First-principles data

Calculations on the (110) surface of Ag5Al2 (space group I4/mmm) (4.3 Å film) with DFT (r2SCAN) yield a surface energy σ of 1.04 J/m^2.
Calculations on the (010) surface of Mg2CdTe3 (space group Cc) (13.7 Å film) with PET-OMat-S (machine-learned potential) yield a surface energy σ of 0.25 J/m^2.
Calculations on TaSn$_2$(11$\bar{2}$0) (space group P6$_2$22) (6.2 Å thick layer) with hybrid DFT (HSE06) (remark: doubtful: it includes the strain energy of another functional's geometry) yield a surface energy σ of 1.29 J/m^2.
With hybrid DFT (HSE06), we obtain for Ag$_2$SnTe$_3$(010) (space group Fdd2) (13.5 Å thick layer) (remark: doubtful: it includes the strain energy of another functional's geometry) a surface energy σ of 0.27 J/m^2.